{"compound": "Mo3Si/Ge(100) interface", "method": "r2SCAN with HSE06 band edges", "electron barrier [eV]": 0.464, "hole barrier [eV]": 0.188}
{"compound": "Au(111)/Li2PdO2(011) stack", "method": "r2SCAN+rVV10 with HSE06 band edges", "remark": "this method failed a lab check: a barrier's change between two metals on one substrate", "electron barrier [eV]": 1.59, "hole barrier [eV]": 1.65}
{"compound": "P21/m HfTe3(10-1) on Fm-3m CeO2(110)", "method": "r2SCAN+rVV10 with HSE06 band edges", "remark": "this method failed a lab check: a barrier's change between two metals on one substrate", "electron barrier [eV]": 0.835, "hole barrier [eV]": 2.64}
{"compound": "HfN(100)/FeF2(001) stack", "method": "r2SCAN+rVV10 with HSE06 band edges", "remark": "this method failed a lab check: a barrier's change between two metals on one substrate", "electron barrier [eV]": 1.78, "hole barrier [eV]": 1.93}
{"compound": "CoGa/Ge(111) interface", "method": "r2SCAN with HSE06 band edges", "remark": "this method failed a lab check: a barrier's change between two nitrides or other such compounds on Si or Ge", "electron barrier [eV]": 0.553, "hole barrier [eV]": 0.0996}
{"compound": "Rh(001) on ZrO2(110) (polar orthorhombic hafnia structure)", "method": "r2SCAN+rVV10 with HSE06 band edges", "electron barrier [eV]": 2.51}
{"compound": "Fm-3m Au(111) on Pmn21 Cu2MgSiSe4(010)", "method": "r2SCAN+rVV10 with HSE06 band edges", "remark": "this method failed a lab check: a barrier's change between two metals on one substrate", "electron barrier [eV]": 1.13, "hole barrier [eV]": 0.987}
{"compound": "TiN(100)/CrN(100) stack", "method": "r2SCAN+rVV10 with HSE06 band edges", "remark": "this method failed a lab check: a barrier's change between two metals on one substrate", "electron barrier [eV]": 0.173, "hole barrier [eV]": 1.45}
{"compound": "ZrN(100)/BaCO3(001) stack", "method": "r2SCAN+rVV10 with HSE06 band edges", "remark": "this method failed a lab check: a barrier's change between two metals on one substrate", "electron barrier [eV]": 0.455, "hole barrier [eV]": 5.81}
{"compound": "single-layer MoSi2N4 on a NbSe2 electrode", "method": "r2SCAN+rVV10 with HSE06 band edges", "remark": "this method failed a lab check: a barrier's change between two contacts, against spectra", "electron barrier [eV]": 1.92, "hole barrier [eV]": 0.457}
{"compound": "Mo3Te4(11-20)/InI(010) stack", "method": "r2SCAN+rVV10 with HSE06 band edges", "remark": "this method failed a lab check: a barrier's change between two metals on one substrate", "electron barrier [eV]": 1.40, "hole barrier [eV]": 0.0130}
{"compound": "PdCoO2/Si(110) interface", "method": "r2SCAN with HSE06 band edges", "remark": "this method failed a lab check: a barrier's change between two nitrides or other such compounds on Si or Ge", "electron barrier [eV]": -0.0458, "hole barrier [eV]": 1.16}
{"compound": "Fm-3m Rh2P(110) on P-43m Cu3TaSe4(110)", "method": "r2SCAN+rVV10 with HSE06 band edges", "remark": "this method failed a lab check: a barrier's change between two metals on one substrate", "electron barrier [eV]": 1.47, "hole barrier [eV]": 0.922}
{"compound": "monolayer phosphorene on NbS2", "method": "r2SCAN+rVV10 with HSE06 band edges", "remark": "this method failed a lab check: a barrier's change between two contacts, against spectra", "electron barrier [eV]": 1.37, "hole barrier [eV]": 0.150}
{"compound": "P6222 NbGe2(10-10) on P-3m1 Ba3MgNb2O9(11-20)", "method": "r2SCAN+rVV10 with HSE06 band edges", "remark": "this method failed a lab check: a barrier's change between two metals on one substrate", "electron barrier [eV]": 0.250, "hole barrier [eV]": 4.01}
{"compound": "Ag(111)/cubic ZrO2(110) stack, coincidence cell 2", "method": "r2SCAN+rVV10 with HSE06 band edges", "remark": "this method failed a lab check: a barrier's change between two metals on one substrate", "electron barrier [eV]": 1.90, "hole barrier [eV]": 3.10}
{"compound": "TiAl(001)/GaSb(100) stack", "method": "r2SCAN+rVV10 with HSE06 band edges", "remark": "this method failed a lab check: a barrier's change between two metals on one substrate", "electron barrier [eV]": 0.309, "hole barrier [eV]": 0.305}
{"compound": "Ta2Se3(10-1)/ferroelectric orthorhombic HfO2(100) stack", "method": "r2SCAN+rVV10 with HSE06 band edges", "remark": "this method failed a lab check: a barrier's change between two metals on one substrate", "electron barrier [eV]": 2.35, "hole barrier [eV]": 3.69}
{"compound": "Ti5Si3/Si(110) interface, with Sn segregation", "method": "r2SCAN with HSE06 band edges", "remark": "this method failed a lab check: a barrier's change on adding atoms", "electron barrier [eV]": 0.217, "hole barrier [eV]": 0.902}
{"compound": "LiCl(001) with an Al(111) overlayer", "method": "r2SCAN+rVV10 with HSE06 band edges", "electron barrier [eV]": 3.77}
{"compound": "C49-TiSi2/AlAs(110) interface", "method": "r2SCAN with HSE06 band edges", "remark": "this method failed a lab check: a barrier's change between two contacts on one III–V crystal; this method failed a lab check: a barrier's change between two nitrides or other such compounds on Si or Ge", "electron barrier [eV]": 0.647, "hole barrier [eV]": 1.35}
{"compound": "FeCo(110)/SiGe(110) stack", "method": "r2SCAN+rVV10 with HSE06 band edges", "remark": "this method failed a lab check: a barrier's change between two metals on one substrate", "electron barrier [eV]": 0.553, "hole barrier [eV]": 0.455}
{"compound": "Y3Ge5/Ge(111) interface", "method": "r2SCAN with HSE06 band edges", "electron barrier [eV]": 0.142, "hole barrier [eV]": 0.510}
{"compound": "Zr/InGaP2(110) interface", "method": "r2SCAN with HSE06 band edges", "remark": "this method failed a lab check: a barrier's change between two contacts on one III–V crystal; this method failed a lab check: a barrier's change between two nitrides or other such compounds on Si or Ge", "electron barrier [eV]": 0.861, "hole barrier [eV]": 0.873}
{"compound": "P63/mmc C(0001) on Fm-3m RbCl(100)", "method": "r2SCAN+rVV10 with HSE06 band edges", "remark": "this method failed a lab check: a barrier's change between two metals on one substrate", "electron barrier [eV]": 3.72, "hole barrier [eV]": 2.57}
{"compound": "PtCoO2(01-12)/YF3(010) stack", "method": "r2SCAN+rVV10 with HSE06 band edges", "remark": "this method failed a lab check: a barrier's change between two metals on one substrate", "electron barrier [eV]": 4.48, "hole barrier [eV]": 5.83}
{"compound": "monolayer PtTe2 on Zn(0001)", "method": "r2SCAN+rVV10 with HSE06 band edges", "remark": "this method failed a lab check: a barrier's change between two contacts, against spectra", "electron barrier [eV]": 0.574, "hole barrier [eV]": 0.0770}
{"compound": "Ag(111)/Li3P(0001) stack, coincidence cell 2", "method": "r2SCAN+rVV10 with HSE06 band edges", "remark": "this method failed a lab check: a barrier's change between two metals on one substrate", "electron barrier [eV]": 0.296, "hole barrier [eV]": 0.989}
{"compound": "Ga(001)/cubic C(111) stack", "method": "r2SCAN+rVV10 with HSE06 band edges", "remark": "this method failed a lab check: a barrier's change between two metals on one substrate", "electron barrier [eV]": 3.86}
{"compound": "ZnTiO3(10−14) with an Ir(111) overlayer", "method": "r2SCAN+rVV10 with HSE06 band edges", "electron barrier [eV]": 1.79}
{"compound": "P-62m TaN(11-20) on P42/mnm TiO2(100)", "method": "r2SCAN+rVV10 with HSE06 band edges", "remark": "this method failed a lab check: a barrier's change between two metals on one substrate", "electron barrier [eV]": 0.548, "hole barrier [eV]": 2.83}
{"compound": "CuTe(001)/ZrGeTe4(010) stack", "method": "r2SCAN+rVV10 with HSE06 band edges", "remark": "this method failed a lab check: a barrier's change between two metals on one substrate", "electron barrier [eV]": 0.599, "hole barrier [eV]": 0.0393}